Task: estimate the PBE result for the SnPtS4(110) surface in Imma, #74 (film 5.1 angstroms in thickness).
Answer: electron affinity 5.2 eV

Q: What does PBE give for the InB2Sb3(100) surface in Imm2, #44 (film 3.9 angstroms in thickness)?
A: The electron affinity is 3.8 eV.

Task: estimate the PBE result for the HfSiO4(010) surface in Cmmm, #65 (film 13.1 angstroms in thickness).
Answer: electron affinity 5.5 eV

Q: What does PBE give for a sheet of HfZrSe4?
A: The electron affinity is 5.1 eV.